Simulation summary

| Crystal | Symmetry | System | Functional | Remark | Result |
|---|---|---|---|---|---|
| interstitial O in a non-crystalline In-Ga-Zn mixed oxide (In:Ga:Zn = 4:1:1 by moles of metal) | - | site where the 0 charge state forms a peroxide anion, one O coordinated to three In at 2.22, 2.30 and 2.30 Å, the other to two In at 2.16 and 2.17 Å | hybrid DFT (HSE06) | a learned potential made the glass; not checked against measurements, and a related check on crystals missed; a single hole may be bound too weakly; one site in one model; includes a lasting rearrangement of the glass | defect correlation energy U_eff -0.97 eV |
| wurtzite-structure GaN with 16.7% of its cation sites occupied by In | - | (0001) film, biaxial strain ε = -3%, one quasi-random cation arrangement in a Ga40In8N48 cell | DFT-LDA | not checked against measurements | kt² 0.8 % |
| amorphous Al2O3 with 7.2 OH per nm² | - | O atom (bonded to C and Al, and to Al of the surface) of intact adsorbed AlMe2(OiPr), coverage 0.90 per nm² | r²SCAN ΔSCF on r²SCAN+rVV10 geometries | not checked against measurements; one small patch, and a learned potential made the glass; the surface is metastable, as it has a lower form; a bond of the surface opens | O 1s core-level shift (CLS) referenced to the O with bonded neighbors C and Al in the free Me2Al(OiPr) molecule 0.31 eV; initial-state part of the O 1s shift (relative to O bonded to C and Al in gaseous AlMe2(OiPr)) 1.19 eV; final-state (screening) part of the O 1s shift (relative to O bonded to C and Al in gaseous AlMe2(OiPr)) -0.88 eV |
| a-InGaZnO4 (cooling rate 270 K/ps) | - | In atom (bonded to 5 O; 2.98 Å from the defect) at interstitial H (charge -1; as a hydroxyl; nearest metals In at 2.6 Å, In at 2.7 Å, Ga at 2.8 Å, In at 2.8 Å and In at 3.0 Å) | DFT (r2SCAN) | not checked against measurements; a learned potential made the glass; metals trap two of the electrons, and in HSE06 such forms are almost never as stable as charge +1; includes a lasting rearrangement of the glass; without the cell's charged background, about 0.2 eV higher per unit of positive charge; with the core hole its sign may differ | In 1s XPS binding energy shift (initial-state approximation) referenced to the mean of all In sites in the defect-free film 0.43 eV; ΔEB(In 1s, initial state) with respect to the same site in the defect-free cell 0.15 eV |
| loss of Cl⁻ from TiClBr3 on gas-phase electron attachment to leave neutral TiBr3 | - | - | ωB97M-V//ωB97X-D3(BJ) | not checked against measurements; unsure, as CCSD(T) disagrees | thermodynamic energy threshold E_thr at 0 K 0.01 eV |
| gas-phase reaction Ta(OMe)5 → TaH(OMe)4 + HCHO | - | - | transition-state theory on ωB97M(2)//PBE0-D3(BJ) | not checked against measurements; the saddle lies below the separated products | log10 k∞ (s⁻¹) at 200 °C -8.8; log10 k∞ (s⁻¹) at 300 °C -4.9; log10 k∞ (s⁻¹) at 400 °C -2.2 |
| clean (100) surface of silicon with p(2×2) ordering of buckled dimers | - | N atom (bonded to N, and to Si of the surface) of intact adsorbed N2O, 0.85 nm⁻² coverage | r²SCAN ΔSCF on r²SCAN+rVV10 geometries | at best metastable, as a reacted form is lower; less sure, as electrons probably drifted into a level that the hole pulls down | N 1s binding energy (referenced to the vacuum level of the adsorbate-free surface, calibrated to one measured line) 402.44 eV |
| (NH2 + H)/AlN(10-10) (one Al-NH2 bond per top Al, one N-H bond per top N) | - | surface N atom (bonded to 2 H and Al, and to Si of the adsorbate; 0.1 Å above the adsorbate-free surface's top heavy atom) beside the adsorbed product of the step N-H* + SiH2Cl2 → N-SiH2Cl* + HCl, 1.08 nm⁻² coverage | HSE06 ΔSCF on r²SCAN+rVV10 geometries | its lab check passed, but had no case like this; the product may have lower forms | N 1s binding energy (referenced to the vacuum level of the adsorbate-free surface, calibrated to one measured line) 403.35 eV; binding energy offset of the nitrogen 1s photoemission peak from the substrate's own peak 2.41 eV |
| polar orthorhombic Hf0.5Zr0.5O2 whose cation sites are 12.5% La and 6.25% Si, with 3.12% of the O sites vacant to compensate | - | 0 GPa, Hf13Zr13La4Si2O62 quasirandom supercell, single configuration | r²SCAN+rVV10 | - | density ρ 7.571 g cm⁻³; effective frequency of the polar lattice vibrations 277 cm^-1 |
| AuAl | P21/m | 0.2 at.% excess Au, cell with β = 92° | r²SCAN + transition-state theory with r²SCAN vibrations | this method missed its lab check on diffusion in compounds; a lower path may exist | Arrhenius activation energy at 300 °C of the net-transport (not tracer) diffusivity of Al (across (001)) 1.12 eV; log10 of the net-transport (not tracer) diffusivity of Al in cm²/s at 100 °C (across (001)) -17.6; log10 of the net-transport (not tracer) diffusivity of Al in cm²/s at 300 °C (across (001)) -12.3; log10 of the net-transport (not tracer) diffusivity of Al in cm²/s at 400 °C (across (001)) -10.8; net-transport D0 of Al normal to (001) 0.004 cm²/s; activation volume of the net-transport (not tracer) diffusivity of Al (across (001)) 0.78 atomic volumes |
| TiF + H channel of gas-phase TiHF dissociation | - | - | PBE0-D3(BJ)//ωB97X-D3(BJ) | not checked against measurements | bond dissociation energy (BDE) at 0 K 2.67 eV |
| protolytic equilibrium [NbOF2(OH)(H2O)2] ⇌ [NbOF2(OH)2(H2O)]⁻ + H⁺ in aqueous medium | - | - | ωB97M-V/SMD//B3LYP-D4 with 12 explicit outer waters plus a DLPNO-CCSD(T) correction found without them | the same calculation in ωB97M-V/SMD missed its lab check; the method's mean absolute error on like measurements is 1.9 log units | pKa (25 °C) 5.3 |
| bond scission of adsorbed CH2CHCHCH2O that gives CH2CHCHCHO* and H* on ruthenium (0001) | - | - | rev-vdW-DF2 | - | C-H bond length in the transition state (breaking bond) 1.60 Å; rigid-slab imaginary frequency at the first-order saddle point, given as a positive number 708 cm^-1; q_Bader(ads) at the TS -0.68 e; ZPE correction to the forward barrier -0.19 eV |
| SiO2 on Si0.75Ge0.25(110) biaxially strained to the Si lattice constant | - | O atom (bonded to 1 H at 0.99 Å and 2 Si at 1.74 to 1.88 Å; bonded to the added H; 1.1 Å into the amorphous SiO2 from the interface) at interstitial H (charge +1; 1.3 Å into the amorphous SiO2 from the interface) in a stack | PBEsol ΔSCF on HSE06 geometries | atoms' shifts narrowly missed their lab check; one small model of the interface | O 1s core-level shift relative to the same atom in the defect-free structure 2.81 eV; O 1s chemical shift due to initial-state effects, relative to the same atom in the defect-free system 2.71 eV; final-state relaxation contribution to the O 1s BE shift vs. the same atom with no defect 0.10 eV |
| amorphous Ga2O3 with one O atom replaced by N | - | charge +1, as N bonded to an O, with O bonded to Ga at 1.97 Å, Ga at 2.27 Å, Ga at 2.29 Å, and N bonded to Ga at 1.92 Å, Ga at 1.97 Å, Ga at 2.05 Å | DFT (r2SCAN) | a learned potential made the glass | R_O-N 1.535 Å; highest local vibrational mode frequency of the defect (harmonic, frozen host) 739 cm^-1; AIM charge q(O) of that atom -0.88 e; AIM charge q(N) of that atom -0.92 e |
| gas-phase ion-pair formation e⁻ + ZrCpMe → ZrMe⁺ + Cp⁻ + e⁻ | - | - | r²SCAN-D4//ωB97X-D3(BJ) | not checked against measurements | thermodynamic energy threshold E_thr at 0 K 8.92 eV |
| isolated neutral Be–Pt atom pair | - | for the lowest-energy unrestricted determinant found | scalar-relativistic ωB97M-V | unlike r2SCAN's | net number of unpaired electrons at 0.2 Å 0.00; net number of unpaired electrons at 0.25 Å 0.00 |
| the intermediate in the aqueous oxidation of the Si-H bond of Si(OH)3-H by HO2⁻ | - | 3 further explicit waters, etchant at 1 mol/L, multistep oxidation; at this point: adduct | B3LYP-D4/C-PCM | - | r(Si–H_leaving) 1.497 Å |
| 2H-WSe2 | P63/mmc | Ni on W's site | r²SCAN+rVV10 with HSE06 band edges | such peaks were too low in GaN; this method missed its lab check on levels | emission peak energy for radiative electron capture in charge state 0 0.75 eV |
| monoclinic hafnia | - | substitutional Tc on the Hf site, μ_tot(q = -1) = 2 μB, μ_tot(q = -2) = 1 μB | DFT (r2SCAN) | such barriers missed their lab check, and real ones can be far lower | classical electron trapping barrier from configuration-coordinate potential energy curves, defect charge -1 before capture 0.02 eV; Marcus barrier for electron capture in charge state -1 0.02 eV |
| bare Mo(110) versus amorphous Si3N4 with 4.3 NH2 and 4.3 NH per nm² | - | initial uptake of bis(tert-butylimido)bis(dimethylamido)molybdenum after the inhibitor pyridine (100 Pa; a full layer wherever it stays), precursor at 10 Pa | transition-state theory on optB88-vdW//r²SCAN+rVV10 (no better than guessing on published processes) | r2SCAN+rVV10 missed its lab check on sticking probabilities; first steps on ideal surfaces, not a film's selectivity; one patch of a glass that a learned potential made; the slab has a lower form; this approach missed its lab check on selectivity; uptake on Mo(110) may be too low | log10[uptake rate on Mo(110) / uptake rate on Si3N4] at 150 °C -49.8; log10[uptake rate on Mo(110) / uptake rate on Si3N4] at 250 °C -40.7; log10[uptake rate on Mo(110) / uptake rate on Si3N4] at 350 °C -34.5 |
| I/γ-TiAl(110) (Al termination) | - | - | detailed balance with unit sticking on optB88-vdW//rev-vdW-DF2 | the same calculation in rev-vdW-DF2 missed its lab check on binding energies | log10(kd/s⁻¹) for desorption at 200 °C -13.5; log10(kd/s⁻¹) for desorption at 300 °C -8.7; log10(kd/s⁻¹) for desorption at 400 °C -5.4 |
| otherwise H-covered Ge(001)-2×1 | - | reaction SiH2Cl* → SiH* + HCl(g) (elimination from an adsorbed fragment; the group's Cl leaves with one of its own H atoms) at the two atoms of one dimer (Ge-SiH2Cl and Ge-H), 2.56 nm² cell | ωB97M-V//r²SCAN+rVV10 | not checked against measurements | energy of reaction to the separated products 2.79 eV; ΔE_rxn (adsorbed products, before desorption) 2.55 eV; E_des (product) 0.23 eV |
| anatase-type TiO2 with a clean exposed (101) plane | - | ordered monolayer of the carboxylic acid C7H6O2 (R-COOH → RCOO* + H*, R = phenyl, H* on a surface anion), molecules packed at 2.58 per nm², 1 to a cell | r²SCAN+rVV10 on rev-vdW-DF2 geometries | not checked against measurements | average reaction energy per adsorbate (uncoated surface and gas as reference, negative = favourable) -1.75 eV |
| amorphous In-Ga-Zn-O (In:Ga:Zn = 3:1:1) | - | O atom (bonded to 4 In; 2.73 Å from the defect) at an O vacancy holding two H (charge 0; as two H on metals; the missing O was bonded to 3 In; nearest metals In at 2.0 Å, In at 2.2 Å, In at 2.5 Å, Zn at 2.6 Å and In at 3.6 Å) | LAK on r²SCAN geometries | such values missed their lab check; a learned potential made the glass | ¹⁷O quadrupolar coupling constant C_Q -2.04 MHz |
| Mo3Sb7 | Im-3m | r2SCAN structure | r²SCAN with spin–orbit coupling + Boltzmann transport with a constant mean free path | the same calculation in r2SCAN missed its lab check | effective carrier density derived from the magnitude of the averaged Hall coefficient at 295 K 8.67 ×10²² cm⁻³; Hall mobility per nm of mean free path at 295 K 0.283 cm²/(V s) |
| added Al atom in a-Si2N2O | - | total cell charge +3, mean over cells of the lowest-energy site | DFT (r2SCAN) | this method missed its lab check; a learned potential made the glass; the guest binds to a flaw of the glass in some cells | separation of the aluminum atom from its closest neighbor 1.73 Å |
| the reaction Ir(Cp)* → Ir(cyclo[CCHCHCHCH])* + H* on Si-terminated IrSi(011) (axes b < a < c) | - | - | r²SCAN+rVV10//rev-vdW-DF2 | the same calculation in rev-vdW-DF2 missed its lab check | activation energy from the adsorbed reactant 1.74 eV |
| amorphous In-Zn oxide (In:Zn = 1:2) | - | O atom (bonded to 2 In and 2 Zn; 2.57 Å from the defect) at an O vacancy holding one H (charge +1; as H on metal; the missing O was bonded to 1 In and 2 Zn; nearest metals Zn at 1.9 Å, In at 2.0 Å, Zn at 2.0 Å, In at 3.2 Å and Zn at 3.3 Å) | DFT (r2SCAN) | not checked against measurements; a learned potential made the glass; without the cell's charged background, about 0.2 eV higher per unit of positive charge; with the core hole its sign may differ | O 1s XPS binding energy shift (initial-state approximation) referenced to the mean of all O sites in the defect-free film 0.15 eV; ΔEB(O 1s, initial state) with respect to the same site in the defect-free cell 0.30 eV |
| α-gallium nitride | - | Si_Ga-Va_Ga pair, charge 0, spin 1, about C1 symmetry, nucleus: Ga with 4 N at 1.92 to 1.95 Å, 1.92 Å from the atom with the most spin | hybrid DFT (HSE06) | the ground state is unsure; the isotropic part lacks core polarization | ⁶⁹Ga isotropic hyperfine coupling -51.6 MHz; axial hyperfine coupling constant b of ⁶⁹Ga (with A∥ = a + 2b) 0.47 MHz |
| hydroxylated wz-ZnO(0001) slab with a bridging OH surface density of 5.6 nm⁻² | - | reaction SiMe3(NMe2) → SiMe3* + NMe2* (SiMe3(NMe2) = (dimethylamino)trimethylsilane), supercell area 1.08 nm², p_gas = 10 Pa | transition-state theory on optB88-vdW//r²SCAN+rVV10 | r2SCAN+rVV10 missed its lab check on sticking probabilities; other bonds change too; the polar slab has an unscreened field; the saddle may be that of another motion | log10 of the reverse rate constant in s⁻¹ at 250 °C -1.9 |
| interstitial Mo atom in phosphosilicate glass with P/Si ratio 1/8 | - | total cell charge 0, mean over cells of the lowest-energy site | DFT (r2SCAN) | not checked against measurements; the glass is a bond-switching model | solution energy relative to bulk Mo 2.81 eV; solution energy referenced to the isolated Mo atom -2.80 eV |